formula, symmetry, system, functional, remark, result
Si2ON2, Cmc21, B on O's site, r2SCAN with HSE06 band edges, -, zero phonon line (hole capture at charge -1) 3.69 eV; relaxation energy (hole capture at charge -1) 0.98 eV; mean phonon energy (hole capture at charge -1) 75 meV; lower bound on the Huang Rhys factor (hole capture at charge -1) 13.0; classical barrier to nonradiative capture (hole capture at charge -1) 1.87 eV; emission width at 300 K (hole capture at charge -1) 0.68 eV
B-Ta₂O₅, C2/c, point defect Cr_Ta, DD-RSH-CAM, this method missed its lab check on levels, zero phonon line (electron capture at charge -1) 3.29 eV; relaxation energy (electron capture at charge -1) 1.84 eV; mean phonon energy (electron capture at charge -1) 49 meV; lower bound on the Huang Rhys factor (electron capture at charge -1) 37.8; classical barrier to nonradiative capture (electron capture at charge -1) 0.28 eV; emission peak if radiative (electron capture at charge -1) 1.45 eV
alpha-Si₃N₄, -, point defect Pᵢ, r2SCAN with HSE06 band edges, a lower state may be missing, zero phonon line (hole capture at charge -1) 3.52 eV; relaxation energy (hole capture at charge -1) 1.15 eV; mean phonon energy (hole capture at charge -1) 64 meV; lower bound on the Huang Rhys factor (hole capture at charge -1) 18.0; classical barrier to nonradiative capture (hole capture at charge -1) 1.22 eV; emission width at 300 K (hole capture at charge -1) 0.70 eV
wurtzite AlN, P63mc, Sc on Al's site, DD-RSH-CAM, -, zero phonon line (electron capture at charge +1) 6.05 eV; relaxation energy (electron capture at charge +1) 0.86 eV; mean phonon energy (electron capture at charge +1) 75 meV; lower bound on the Huang Rhys factor (electron capture at charge +1) 11.5; classical barrier to nonradiative capture (electron capture at charge +1) 7.83 eV; emission peak if radiative (electron capture at charge +1) 5.19 eV